DFT results

1. O2 as a molecular interstitial in an amorphous InGaZnO4 model obtained by cooling at 270 K ps⁻¹, mean over sites beside voids: HSE06 (remark: a learned potential made the glass; not checked against measurements, and a related check on crystals missed) correlation energy U including structural relaxation 0.43 eV
2. HfO2/SiO2 stack on Si(110), Si dangling bond (backed by three Si, a centre of the Pb family) near the interface, 0.9 Å into the Si from interface 1, the upper (110) face of Si against SiO2: r²SCAN (remark: one site in one model; the same calculation in HSE06 failed its lab check) effective correlation energy U_eff at charge state 0 0.92 eV